DFT results

| Compound | Symmetry | System | Functional | Remark | Result | experiment |
|---|---|---|---|---|---|---|
| MgCuSn | F-43m | (110) surface, 8.7 Å film | PBEsol | - | avg. NN distance r_NN 2.624 Å; extent of the slab's atomic coordinates along the surface normal 6.638 Å; minimum atomic pair distance r_min 2.591 Å | - |
| ordered GaAs0.4Sb0.6 | R3m, No. 160 | - | r2SCAN+rVV10 | - | calculated energy gap 0.00 eV | - |
| NiCoSi4 | Pmmn, No. 59 | neutral antisite Si on the Ni sublattice (SiNi), relative to the pure elements, supercell of 24 atoms | LDA | doubtful: it includes the strain energy of another functional's geometry | E_form 3.07 eV | - |
| ordered Hf0.5Zr0.25Ti0.25O2 | Pmm2, No. 25 | N incorporated on the O sublattice (NO) (site 2 of 6), substituted fraction x = 1/16 | PBE | - | ΔE_sub 5.29 eV | - |
| ordered W0.5Mo0.5SeTe | Cm, No. 8 | - | rev-vdW-DF2 | - | calculated minimum vertical band gap 0.969 eV | - |
| Ni7Cu | Fm-3m, No. 225 | Zn incorporated on the Ni sublattice (ZnNi) (next to 12 Ni), substituted fraction x = 1/28 | r2SCAN | doubtful: it includes the strain energy of another functional's geometry | ΔE_sub -0.37 eV | - |
| wolframite InTaO4 | P2/c | - | LDA | doubtful: it includes the strain energy of another functional's geometry | enthalpy of formation -2.70 eV per atom | - |
| Bi2O2S | I4/mmm | - | PBEsol | - | calculated minimum vertical band gap 1.562 eV | - |
| ordered Sn1.5Ge0.5SiN4 | Pm, No. 6 | - | PBEsol | - | average nearest-neighbor distance around Sn (CN = 4) 2.024 Å | - |
| Al2GaPAs2 | P3m1, No. 156 | (11-20) face, 4.0 Å slab | PBEsol | - | γ_surf 0.67 J/m^2 | - |
| ilmenite-type MnSnO3 | R-3 | Nb substituting for Sn, 1 in 8 | r2SCAN | - | ΔE_sub -2.21 eV | - |
| SnVS4 | C2/m, No. 12 | nanosheet, 2 layers thick | PBE+D3(BJ) | - | WF 5.95 eV | - |
| Hf3S5Se | R3, No. 146 | - | PBE+D3(BJ) | without LO-TO splitting | highest Γ-point phonon frequency 324 cm⁻¹ | - |
| CsCl-type NiBe | - | (110) face, 9.1 Å slab | PBEsol | - | density of states N(E) averaged over approximately E_F ± 0.2 eV 0.433 states/eV per atom | - |
| TaNbP2O10 | P4mm | - | MACE-MPA-0 (machine-learned potential) | - | G_VRH 59.58 GPa; VRH Young's modulus 149.4 GPa; frequency of the highest optical mode at Γ in the computed cell 1111 cm⁻¹; ΔH_mix relative to NbPO5 (P4/nmm) and TaPO5 (P4/nmm) 2.643 meV atom⁻¹; Hill-averaged Poisson ratio 0.254; longitudinal wave velocity of the polycrystalline aggregate 6.201 km/s | - |
| LaOs2Si2 | I4/mmm | (100) surface, 4.2 Å film | r2SCAN | - | calculated energy gap 0.00 eV | - |
| Ti5NbN6 | C2/m | (100) surface, 13.5 Å film | PBEsol | - | γ_surf 2.86 J/m^2 | - |
| In2CuPS2 | I-4m2, No. 119 | - | PBEsol | - | cell length a 4.015 Å; cell parameter along the c axis 16.59 Å; mass density 4.822 g/cm^3; avg. NN distance r_NN 2.408 Å; minimum atomic pair distance r_min 2.310 Å | - |
| hcp Zn | - | (0001) face, 20.9 Å slab | PBEsol | - | γ_surf 0.49 J/m^2 | surface energy 0.575 J/m² (hcp, single crystal, (0001) face, cleavage) |
| SnGe3Si8 | P1, No. 1 | - | GFN1-xTB (tight binding) | - | calculated E_LUMO − E_HOMO 0.162 eV | - |
| TiZrC2 | P4/mmm | (110) surface, 20.5 Å film | PBE | - | γ_surf 1.44 J/m^2 | - |
| W3NbTe8 | Pm, No. 6 | neutral Te vacancy defect (VTe) (site 8 of 8), relative to the pure elements, supercell of 24 atoms | MACE-MPA-0 (machine-learned potential) | doubtful: it includes the strain energy of another functional's geometry | E_form 1.69 eV | - |
| Ga3AsN2 | I-4m2, No. 119 | - | PBEsol | - | mass density 5.936 g/cm^3; avg. NN distance r_NN 2.067 Å; cell length a 3.463 Å; cell parameter along the c axis 14.56 Å; average nearest-neighbor distance around N (CN = 4) 2.011 Å; average nearest-neighbor distance around As (CN = 4) 2.353 Å | - |
| Mo3IrCuAl3 | P3m1 | neutral Cu-on-Al antisite (next to 3 Al, 3 Cu, 1 Ir and 4 Mo), 32-atom cell | PBEsol | - | average outward movement of the atoms coordinating the defect site -0.026 Å; largest host-atom relaxation distance 0.100 Å | - |
| ordered Hf0.5Zr0.5O2 | Cmmm, No. 65 | (010) face, 3.5 Å slab | WC | - | calculated energy gap 0.00 eV | - |
| ordered GaTe0.5Se0.5 | R3m, No. 160 | nanosheet, 4 layers thick | PBE+D3(BJ) | - | avg. NN distance r_NN 2.512 Å; thickness between the outermost atoms 29.15 Å; mean interlayer distance 8.088 Å | - |
| willemite-II Si3N4 | - | In incorporated on the Si sublattice (InSi), with 16.7% indium | PBE | - | calculated widest band gap in the vicinity of the Fermi level 3.125 eV; calculated E_LUMO − E_HOMO 0.000 eV | undoped Si3N4 (amorphous): band gap 5.0 eV (approximate value) |
| InAuSe2 | - | nanosheet | PBE | - | cell length a 4.358 Å; thickness between the outermost atoms 3.738 Å | - |
| 4H-Ag | P63/mmc, No. 194 | (0001) face, 7.2 Å slab | PBE | - | density of states N(E) averaged over approximately E_F ± 0.2 eV 0.302 states/eV per atom | - |
| ordered In0.5Al0.5N | P3m1, No. 156 | (11-20) face, 5.0 Å slab | PBE+D3(BJ) | doubtful: it includes the strain energy of another functional's geometry | γ_surf 1.82 J/m^2 | - |
| In2Ni3Sb2 | C2/m, No. 12 | (001) face, 5.1 Å slab | WC | doubtful: it includes the strain energy of another functional's geometry | γ_surf 1.11 J/m^2 | - |
| AgAu4 | C2/m, No. 12 | (001) face, 12.3 Å slab | PBE | doubtful: it includes the strain energy of another functional's geometry | γ_surf 0.82 J/m^2 | - |